{"compound": "Y3Lu3Ru4Ni2", "space_group": "I4/mmm, tetragonal", "method": "PET-OMat-S (machine-learned potential)", "transverse speed of sound in a polycrystal [km/s]": 2.160, "elastic Debye temperature [K]": 270.2}
{"compound": "MnIr4", "space_group": "I4/m", "system": "(001) surface, 7.6 Å film", "method": "BLYP", "remark": "not the ground state", "net moment [μB/atom]": 0.6}